SrZnNiF6 in P-31c, (10-10) surface, ending in 4 F over ZnNi / r2SCAN+U / depth of empty surface states below the conduction band minimum 1.09 eV / mean in-plane tensile surface stress 0.4 N/m
BaNi2(AsO4)2 in R-3, rhombohedral, (01-12) slab, O-terminated, with Ni beneath / r2SCAN+U / depth of empty surface states below the conduction band minimum 0.46 eV / mean in-plane tensile surface stress 0.8 N/m
BiScV2O8 in P-3m1, trigonal, (11-20) slab, terminated by 2 O, with BiScV2O4 beneath / DFT-r2SCAN / depth of empty surface states below the conduction band minimum 0.19 eV / mean in-plane tensile surface stress 0.3 N/m
BaPd2O3 in I41/amd, tetragonal, (101) slab, terminated by half a plane of Pd, with BaO beneath / DFT-r2SCAN / depth of empty surface states below the conduction band minimum 1.04 eV / mean in-plane tensile surface stress 0.6 N/m
Bi2OSe2 in P4/nmm, tetragonal, (102) slab, Bi-terminated, with Bi and O beneath / r2SCAN+rVV10 / depth of empty surface states below the conduction band minimum 0.56 eV / mean in-plane tensile surface stress 1.2 N/m
perovskite CuSeO3, (110) slab, O-terminated, with Se, O, O and 2 Cu beneath / DFT-r2SCAN / depth of empty surface states below the conduction band minimum 0.13 eV / mean in-plane tensile surface stress 1.0 N/m
Ag5BiO4 in P21/c, monoclinic, (10-1) slab, terminated by half a plane of Ag, with O, O, Ag2Bi, Ag2O4, Ag2Bi, O, O and 4 Ag beneath / DFT-r2SCAN / depth of empty surface states below the conduction band minimum 0.48 eV / mean in-plane tensile surface stress 1.3 N/m
KVO3 in Pbcm, orthorhombic, (100) slab, K-terminated, with O beneath / DFT-r2SCAN / depth of empty surface states below the conduction band minimum 0.30 eV / mean in-plane tensile surface stress -1.0 N/m